First-principles data

Within PET-MAD-S 1.6 (machine-learned potential), Si substituting for Ge in Sc4Ge2O [I4/mmm] (1 in 10) is found to have a substitution energy of 0.33 eV.

Within PET-OMat-S (machine-learned potential), an As_N center in NbSrNO2 [Ima2, orthorhombic] (on 1 of 6 sublattice sites) is found to have a substitution energy of 2.98 eV.

A Sb_Se center (site 4 of 4) in Pb4Mg3S3Se4 [Cm, monoclinic] (on 1 of 12 sublattice sites) was studied in LDA (remark: doubtful: it includes the strain energy of another functional's geometry), where its substitution energy equals 2.10 eV.

A Fe_Ge center in GeS2 (germanium(IV) sulfide) [I-42d, tetragonal] (on 1 of 16 sublattice sites) was studied in r²SCAN, where its substitution energy equals 1.08 eV.

Within PBEsol, a Si_N center (site 1 of 3) in Al5InN3P3 [P3m1, trigonal] (on 1 of 12 sublattice sites) is found to have a substitution energy of 4.01 eV.

Within N12, Zr substituting for Ti in HfTiMn4 [F-43m] (1 in 4) is found to have a substitution energy of 0.22 eV.

Nb substituting for Sn in SrSnTeO6 [P312] (1 in 6) was studied in r²SCAN, where its substitution energy equals -2.59 eV.

Within PET-OMAD-S (machine-learned potential), Bi substituting for Sb in Sc4CSb2 [I4/mmm] (1 in 10) is found to have a substitution energy of 0.50 eV.

Within r²SCAN, N substituting for As (site 3 of 4) in Ga6Al2As7Sb [Pmm2] (1 in 14) is found to have a substitution energy of 0.99 eV.

Within r2SCAN+SOC, Ta substituting for Zr (13-fold site) in Zr6RuBi2 [P31m] (1 in 18) (remark: doubtful: it includes the strain energy of another functional's geometry) is found to have a substitution energy of 1.52 eV.

An As_Te center in Ra2TeF2 [I4/mmm, tetragonal] (on 1 of 5 sublattice sites) was studied in PBEsol (remark: doubtful: the cell's symmetry or starting geometry may have kept it from a lower structure), where its substitution energy equals 2.54 eV.

Within LDA, Sb substituting for Ge in Cd2GeAs4 [Pnma] (1 in 4) (remark: doubtful: it includes the strain energy of another functional's geometry) is found to have a substitution energy of 0.74 eV.